rev-vdW-DF2 run on bare anatase TiO2(101), ordered monolayer of the carboxylic acid C19H38O2 (R-COOH → RCOO* + H*, R = octadecyl, H* on a surface anion) (remark: this kind of calculation missed its lab check) finished: surface coverage that minimizes the energy per molecule (out of 2.58, 3.45 and 5.17) = 3.45 molecules/nm²